r2SCAN+D3(BJ) run on YScO3 (Pnma), (001) surface, 8.1 Å film finished: specific surface energy = 1.78 J/m2
r²SCAN run on (10-11)-oriented Cu2Sb3 surface (R-3c), 5.6 Å film finished: work function φ = 4.62 eV
DD-r2SCANH run on InN3Sc2 (P4/mmm), V_{In}⁰ defect, 48-atom cell finished: theoretical occupied-unoccupied gap = 0.000 eV, maximum atom-resolved spin moment = 0.214 μB
HSE06 run on Ba2FeO9Sn2Sr (P3m1) finished: mean atomic volume = 13.2 Å^3/atom
rev-vdW-DF2 run on TiPt8 (I4/mmm), Ge substituting for Pt (next to 11 Pt and 1 Ti), 4.17% Ge finished: density of electronic states g(E) within roughly 0.4 eV on either side of the Fermi level = 0.731 states/eV per atom
HSE06 run on (100)-oriented S2SeY2 surface (Immm), 12.0 Å film finished: theoretical smallest direct gap = 2.332 eV
PBEsol run on Au2Zn2In (I4/mmm), neutral Zn-on-In antisite, 25-atom cell finished: density of electronic states g(E) within roughly 0.4 eV on either side of the Fermi level = 0.319 states/eV per atom
HSE06 run on (10-10)-oriented Ag2InO4Sc surface (P-3m1), 11.2 Å film finished: specific surface energy = 0.71 J/m2
MS0 run on AlGa4InSb6 (Cm) finished: hole eff. mass (directional harmonic avg.) = 0.065 m₀
PBEsol run on Ni2SnU2 (P4/mbm), Co_{Ni} defect, 12.5% Co finished: cell length a = 6.673 Å, unit-cell parameter c = 4.002 Å, avg. dopant–NN distance (9 neighbors) = 2.708 Å, relative variation of the volume per atom = -0.472 %
SevenNet-0 (machine-learned potential) run on VNi14Ge (P4/mmm), neutral Ni vacancy (site 1 of 5), 32-atom cell, from the pure elements finished: defect formation energy = 1.34 eV
r2SCAN+SOC run on (110)-oriented Ir4Ti4Zr5 surface (I4/m), 7.5 Å film (remark: doubtful: it includes the strain energy of another functional's geometry) finished: specific surface energy = 2.24 J/m2
PET-OMat-S (machine-learned potential) run on Sc3Se2Si (C2/c) (remark: without LO-TO splitting) finished: ω_max(Γ) = 339 cm^-1
r²SCAN run on HfZrCN (P3m1), O substituting for N (site 1 of 3), 1 in 9 finished: cell length a = 3.273 Å, unit-cell parameter c = 16.00 Å, avg. dopant–NN distance (6 neighbors) = 2.400 Å, relative variation of the volume per atom = 0.190 %
EV93 run on O4SnSr2 (P42/ncm), Mo_{Sn} defect, 1 in 4 finished: net magnetic moment of the simulation cell (spin only) = 2.006 μB
TM run on GeTi2 (I4/mmm) finished: density of electronic states g(E) within roughly 0.2 eV on either side of the Fermi level = 0.977 states/eV per atom
HISS run on Ca3Cu2Ga9 (Immm), Si substituting for Ga (6-fold site), 5.56% Si finished: density of electronic states g(E) within roughly 0.4 eV on either side of the Fermi level = 0.189 states/eV per atom
r²SCAN run on Al3Cu8 (C2/m) finished: min. internuclear distance = 2.542 Å
MACE-MPA-0 (machine-learned potential) run on Pd8Cd5Au3Bi2 (Cm) finished: Voigt–Reuss–Hill shear modulus = 18.15 GPa, Young's modulus (Voigt–Reuss–Hill average) = 51.25 GPa, highest phonon frequency at q = 0 for the cell used in the calculation = 148.7 cm^-1, formation energy referenced to the I4/mmm phases of Pd4Au4Bi and Pd4Cd4Bi = -38.39 meV per atom, Poisson's ratio from the Hill-averaged bulk and shear moduli = 0.412, longitudinal sound speed in the polycrystalline material = 3.160 km/s
BEEF-vdW run on (001)-oriented ordered PbSe0.8Te0.2 surface (Immm), 10.9 Å film (remark: doubtful: it includes the strain energy of another functional's geometry) finished: specific surface energy = 0.45 J/m2
HISS run on (010)-oriented CaO2 surface (C2/c), 7.1 Å film finished: EA = 1.13 eV
HISS run on Co3CuNb2 (R-3m), Cu_{Nb}⁰ defect, 24-atom cell finished: density of electronic states g(E) within roughly 0.4 eV on either side of the Fermi level = 0.387 states/eV per atom, spin polarisation near the Fermi level = 14.29 %, net magnetic moment of the simulation cell (spin only) = 27.16 μB, maximum atom-resolved spin moment = 2.090 μB
HSE06 run on Cl2IV (Cmcm) finished: magnetization M = 0.50 Bohr magnetons per atom
HSE06 run on Cl3Co, V_{Cl}⁰ defect in a sheet, 32-atom cell (remark: doubtful) finished: EA = 6.02 eV